Calculated properties

r2SCAN on HSE06 geometries gives Pt on Si's site next to Sn on Si's site in diamond cubic Si in Fd-3m (charge -1, spin 1/2, about C1 symmetry, nucleus: Si with 4 Si at 2.35 to 2.37 Å, 3.86 Å from the atom with the most spin) (remark: sensitive to the k-mesh; rough, as it's sensitive to the k-mesh; the isotropic part lacks core polarization) a ²⁹Si Fermi contact term of -27.3 MHz and an axial component b of the ²⁹Si hyperfine tensor (A∥ = a + 2b) of -2.89 MHz.
DD-PBE0 on HSE06 geometries gives a gold interstitial defect in 4H-carborundum (4H polytype, charge 0, spin 1/2, about C1 symmetry, nucleus: Si with 4 C at 1.81 to 1.90 Å, 2.69 Å from the atom with the most spin) (remark: this charge is never the stable one; the isotropic part lacks core polarization) a ²⁹Si Fermi contact term of -21.9 MHz and an axial component b of the ²⁹Si hyperfine tensor (A∥ = a + 2b) of -0.82 MHz.
PBEsol on HSE06 geometries predicts that Os on Si's site in β-Si3N4 in P63/m (charge +1, spin 1/2, about Cs symmetry, nucleus: Si with 4 N at 1.71 to 1.75 Å, 3.06 Å from the atom with the most spin, mean of 2 alike) (remark: the isotropic part lacks core polarization) has a ²⁹Si Fermi contact term of 2.52 MHz and an axial component b of the ²⁹Si hyperfine tensor (A∥ = a + 2b) of -0.55 MHz.